First-principles data

1. MoP₄ in C2/c, #15, geometry optimized at the r²SCAN level, axis convention a < c < b: r2SCAN + SOC (remark: its Fermi surface is small, so slight doping could change this greatly) product of bulk resistivity and electron mean free path ρ0λ (constant λ, conductivity averaged over directions) 175 ×10⁻¹⁶ Ω m²
2. hydroxylated α-cristobalite SiO₂(101) (single silanols, 4.9 OH/nm²), F atom (bonded to W; accepting an H bond from O; one of 4 alike) of intact adsorbed WOF4, surface concentration Γ = 0.61 nm⁻²: r2SCAN+rVV10 d(F–W) 1.88 Å, H···acceptor distance of the hydrogen bond accepted from O 2.01 Å, z coordinate relative to the highest non-hydrogen atom of the slab without adsorbate 1.2 Å
3. a-InGaZnO₄ at a low density of 5.24 g/cm³, Zn atom (bonded to 4 O at 1.93 to 2.01 Å), melt-quench model no. 8, without defects: r2SCAN with semicore states (remark: such values missed their lab check; a learned potential made the glass) ⁶⁷Zn C_Q -20.6 MHz
4. B3-type Al₀.₈₃Sc₀.₁₇N with Gd at 16.7% cation-site occupancy, fully relaxed, single Al₃₂Sc₈Gd₈N₄₈ SQS: r2SCAN+rVV10 (remark: not checked against measurements) unit-cell edge length a 4.603 Å